{"compound": "InGaZnO4 (amorphous, initially bare) after HF adsorption to a surface coverage of 1.7 per square nanometer", "system": "1.16 nm² cell", "method": "HSE06//r2SCAN+rVV10", "remark": "a rebuilt layer, which a real surface needn't reach; one patch of a glass that a learned potential made", "shift of the vacuum level from the unmodified surface (against the potential deep in the slab) [eV]": -0.54}
{"compound": "the asymmetric 19° grain boundary (5 2 -7 -16)/(1 5 -6 -17) in hcp Ru", "method": "PBEsol + Landauer transport", "remark": "the same calculation in r2SCAN missed its lab check; may not be converged", "specific resistance [fΩ m²]": 0.517, "mean electron reflection probability (incident from the (5 2 -7 -16) grain) [%]": 47.4, "mean electron reflection probability (incident from the (1 5 -6 -17) grain) [%]": 47.7, "Landauer conductance per area [×10¹⁵ S/m²]": 0.9191}
{"compound": "amorphous SiO2 surface with an OH density of 4.1 nm⁻²", "system": "PCl3 adsorbed, 1.45 nm² cell", "method": "transition-state theory on HSE06-D3(BJ)//r2SCAN+rVV10", "remark": "not checked against measurements; one patch of a glass that a learned potential made; the slab has a lower form", "Arrhenius activation energy of molecular desorption (250 °C) [eV]": 0.64, "log10 of the rate constant of molecular desorption in s⁻¹ (150 °C)": 8.3, "log10 of the rate constant of molecular desorption in s⁻¹ (250 °C)": 9.8, "log10 of the rate constant of molecular desorption in s⁻¹ (350 °C)": 10.7, "log10 of the rate constant of molecular desorption in s⁻¹ (450 °C)": 11.4}
{"compound": "coherent rutile TiO2/SnO2 multilayer with periodic (001) stacking", "system": "2 and 1 cation planes in turn, stress-free, space group P21/c, the ideal rutile cell's axes a ≤ b", "method": "GGA-PBEsol", "remark": "not checked against measurements; the rutile cell can't hold a distortion that may lower it", "lattice constant a [Å]": 4.659, "lattice constant b [Å]": 4.660, "lattice constant c [Å]": 3.033, "volume per formula unit [Å³]": 32.92, "largest deviation of a cell angle from 90° [degrees]": 0.1}
{"compound": "[Cu(C2H3O2)(H2O)](aq)", "system": "linear, singlet, ligand bound by 1 carboxyl O; ligand, in any protonation state: acetate", "method": "B3LYP-D4/C-PCM with no outer waters", "bond length from Cu to the ligand's carboxyl O [Å]": 1.873, "bond length from Cu to water [Å]": 1.923}
{"compound": "bare Mo(110)", "system": "reaction [CH2O]* + HfCl4 → Cl* + [CH2O]HfCl3* at a full inhibitor layer of trimethoxy(propyl)silane (bound by Si(nPr)(OMe)3 → SiC5H13O2* + CH2O* + ½ H2; 2.0 per nm²), 1.54 nm² cell", "method": "r2SCAN+rVV10", "Bader charge of the reacting Mo atom at the transition state [e]": 0.41, "Bader charge of the reacting O atom at the transition state [e]": -1.16, "Bader charge of the reacting Hf atom at the transition state [e]": 2.37, "Bader charge of the reacting Cl atom at the transition state [e]": -0.67}
{"compound": "reaction Mo((CH3)3CN)2(HN(CH3)2)(NH2)* → Mo((CH3)3CN)2(NH2)* + HN(CH3)2* on Mo/N-terminated β-Mo2N(001)", "method": "rev-vdW-DF2", "remark": "this method missed its lab check; the program warned about an electronic state; the barrier may be too low, as DFT didn't follow the whole path", "activation barrier from the adsorbed reactant [eV]": 0.26}
{"compound": "free-standing pristine h-BN monolayer with one Mn adatom", "system": "where it lands, in a periodic sheet of 72 atoms", "method": "r2SCAN+rVV10", "highest filled level relative to the vacuum (on the atom's side) [eV]": -4.47, "lowest empty level relative to the vacuum (on the atom's side) [eV]": -2.68}
{"compound": "free-standing (01-11) film of 6 cation layers cut from hexagonal (P-3m1) La2O3", "system": "indexed on a 3.9 × 3.9 × 6.1 Å cell, in-plane lattice relaxed, with areas as cut, bare", "method": "HSE06 on r2SCAN+rVV10 geometries", "remark": "not checked against measurements; the k-mesh can miss a band edge", "ionisation energy (mean of both faces) [eV]": 5.76, "electron affinity (mean of both faces) [eV]": 1.03, "computed band gap (counting any surface states) [eV]": 4.73}
{"compound": "polar orthorhombic (Pca21) ZrO2 with Lu on 12.5% of the cation sites and Ta on 12.5% of the cation sites", "system": "stress-free, one quasi-random Zr24Lu4Ta4O64 cell", "method": "GGA-PBEsol", "mean static permittivity (at fixed strain)": 26.5, "static permittivity along the long axis a (at fixed strain)": 23.0, "static permittivity along b (at fixed strain)": 29.4, "static permittivity along the polar axis c (at fixed strain)": 26.9}
{"compound": "amorphous In-Zn-O with In:Zn = 1:5", "system": "Zn atom (bonded to 4 O; to 5 O without the defect; 2.41 Å from the defect) at interstitial H (charge +1; as a hydroxyl; nearest metals Zn at 2.4 Å, Zn at 2.5 Å, Zn at 2.6 Å, Zn at 2.6 Å and Zn at 2.7 Å)", "method": "r²SCAN", "remark": "not checked against measurements; a learned potential made the glass; includes a lasting rearrangement of the glass; without the cell's charged background, about 0.2 eV higher per unit of positive charge; with the core hole its sign may differ", "initial-state Zn 1s binding-energy shift (relative to its element's mean in the defect-free film) [eV]": -0.39, "initial-state Zn 1s binding-energy shift (relative to the same atom without the defect) [eV]": 0.13}
{"compound": "one H sitting in an O vacancy of amorphous In-Zn oxide having In:Zn = 1:3", "system": "charge -1, with H bonded to Zn at 1.74 Å, Zn at 1.80 Å, and 2.66 Å from the nearest O", "method": "r²SCAN", "remark": "a learned potential made the glass; this method's wavenumbers just missed their lab check", "highest harmonic wavenumber of H [cm-1]": 1285, "Bader charge of H [e]": -0.47}
{"compound": "the reaction AlH(N(CH3)3)* → AlH* + N(CH3)3* on Cu(111)", "method": "r2SCAN+rVV10//rev-vdW-DF2", "remark": "the same calculation in rev-vdW-DF2 missed its lab check", "activation barrier from the adsorbed reactant [eV]": 0.73}
{"compound": "amorphous In-Ga-Zn oxide (In:Ga:Zn = 3:1:2)", "system": "Ga atom (bonded to 4 O at 1.82 to 1.87 Å) (the higher in coupling of 2 such), defect-free, quenched sample 5", "method": "HSE06 on r2SCAN geometries", "remark": "such values missed their lab check; a learned potential made the glass", "quadrupole coupling C_Q of ⁷¹Ga [MHz]": 12.4}
{"compound": "clean AlN(10-10)", "system": "etch step CH2F2(g) → CH2 (on 1 N) + 2 F (each on 1 Al) (CH2F2 breaking its C-F bond), 0.93 nm² cell", "method": "HSE06-D3(BJ)//r2SCAN+rVV10", "remark": "not checked against measurements", "adsorption energy before reaction (negative if bound) [eV]": -0.87, "reaction energy (from the separated reactants to the product) [eV]": -5.48}
{"compound": "rearranged form of amorphous Si3N4 with F and NH", "system": "recoil ejection of H from the surface, kick along the outward normal to the H atom, which has 1 H-N bond to the surface and is outermost, 1.16 nm² cell at 0 K", "method": "r²SCAN", "remark": "not checked against measurements; a learned potential made the glass", "frozen-atom removal energy (to take neutral H far away with every atom frozen) [eV]": 5.05}